DFT results

At the DFT (PBEsol) level, a neutral vacancy on the germanium sublattice (V_Ge) (site 4 of 7) in Ge7SSe2Te4 (Cm, #8) (42-atom supercell, elemental reference states) shows a formation energy of 0.64 eV. At the PET-OMat-S (machine-learned potential) level, Al4FeSc2Ge2 (I4/mmm, #139) shows a formation energy of -0.54 eV per atom. At the rVV10 level, a neutral C vacancy in V2CS2 (P-3m1) (35-atom cell, from the pure elements) shows a formation energy of 1.39 eV. According to DFT (PBEsol), the (101) surface of Ta4Pt5Zn (P4/mmm) (11.1 Å film) has a work function of 4.52 eV. According to r2SCAN-L, Al3Ru2 (I4/mmm, #139) has a density of states within about 0.2 eV of the Fermi level of 0.259 states/eV per atom. At the HSE06+D3(BJ) level, an isolated sheet of Mo3W2S6Se4 (Cm, #8) (1L) shows an ionization energy of 5.98 eV. According to HSE06 hybrid DFT, a neutral vacancy on the rhodium sublattice (V_Rh) (14-fold site) in Rh2Ta (P63/mmc, #194) (periodic cell with 36 atoms) has a density of states within about 0.4 eV of the Fermi level of 0.485 states/eV per atom. According to DFT (PBEsol), Co2FeS4 (I41/amd, #141) has a density of states within about 0.4 eV of the Fermi level of 0.671 states/eV per atom. At the SevenNet-l3i5 (machine-learned potential) level, Co21NiPt2 (Immm) shows a transverse speed of sound in a polycrystal of 2.780 km/s and an elastic Debye temperature of 411.1 K. At the DFT (PBEsol) level, the (010) surface of In2Ga2STe5 (Cm) (8.3 Å film) shows an electron affinity of 4.11 eV. According to r2SCAN meta-GGA, a niobium-for-calcium substitution (Nb_Ca) in brownmillerite-type Al2Ca2O5 (site fraction 1/8) (remark: doubtful: two programs disagree under PBEsol) has a largest spin moment on one atom of 1.644 μB. At the HSE12s level, a germanium-for-bismuth substitution (Ge_Bi) in Sc2SbBi (Pbcm, #57) (site fraction 1/8) shows a density of states within about 0.4 eV of the Fermi level of 0.135 states/eV per atom. At the DFT (PBEsol) level, Al8Cu2Ni2W3Ru (Fmmm, #69) shows a bulk modulus of 170 GPa. According to r2SCAN meta-GGA, an arsenic-for-tellurium substitution (As_Te) in a sheet of Hf2S3Te (site fraction 1/6) has a lattice constant a of 3.676 Å, a lattice constant b of 6.465 Å, a height between the outermost atoms of 3.374 Å, a mean distance from the doped site to its 3 nearest neighbours of 2.650 Å and a change in area per atom of -1.252 %. According to SevenNet-0 (machine-learned potential), a neutral Ba interstitial in BaPbOsO6 (P312) (27-atom cell, from the pure elements) has a formation energy of -3.84 eV. At the HSE06 hybrid DFT level, a germanium-for-magnesium substitution (Ge_Mg) in spinel VMg2O4 (site fraction 1/8) shows a density of states within about 0.4 eV of the Fermi level of 0.000 states/eV per atom, a net spin moment of the cell of 6 μB and a largest spin moment on one atom of 1.581 μB.